Simulation summary

the reaction OC(O)CFO* → CFO* + CO2* on Ir(100); rev-vdW-DF2 (remark: not checked against measurements); surface reaction energy ΔE, each adsorbate in its own cell -0.82 eV
elementary step RuO(OH)* + H* → RuO* + H₂O* on Al/Ru-terminated RuAl(110); r2SCAN+rVV10//rev-vdW-DF2 (remark: this method puts whole depositions too far uphill; the slab's lower magnetic state isn't used); surface reaction energy ΔE, each adsorbate in its own cell 1.33 eV
elementary step HCOOH* → HCO* + OH* on the Rh(211) surface precovered by acetylacetonate (1.7 per nm²), 1.78 nm² cell, acac: acetylacetonate; RPBE//rev-vdW-DF2 (remark: not checked against measurements); surface reaction energy ΔE, each adsorbate in its own cell -0.50 eV
reaction Al(CH3CH(CH2)CH3)2(iPr-amd)* → Al(CH3CH(CH2)CH3)(iPr-amd)* + CH3CH(CH2)CH3* on Al/Cu-terminated η2-CuAl(001) (axes b < c < a), iPr-amd: N,N'-diisopropylacetamidinate; RPBE//rev-vdW-DF2 (remark: this method puts whole depositions too far uphill); surface reaction energy ΔE, each adsorbate in its own cell -1.18 eV
reaction Ru(C2H5)Cp(CO)2* → Ru(CH3CH)Cp(CO)2* + H* on Ru(10-11); r2SCAN+rVV10//rev-vdW-DF2 (remark: this method puts whole depositions too far uphill; an adsorbate's ring lies on the surface, and has nearly left its metal); surface reaction energy ΔE, each adsorbate in its own cell -1.18 eV
reaction H2* + Cl* → HCl* + H* on Al/Cu-terminated θ-CuAl2(101); r2SCAN+rVV10//rev-vdW-DF2 (remark: not checked against measurements); surface reaction energy ΔE, each adsorbate in its own cell 1.10 eV
AlH(CH₃)₂* dissociation to Al(CH₃)₂* and H* on the Al/Ni-terminated NiAl(110) surface at a preadsorbed Cl coverage of 7.5 nm⁻², slab cell with a surface area of 0.94 nm²; rev-vdW-DF2 (remark: this method puts whole depositions too far uphill; the layer rearranges into a higher form than its reference, and a lower one may exist); surface reaction energy ΔE, each adsorbate in its own cell -0.22 eV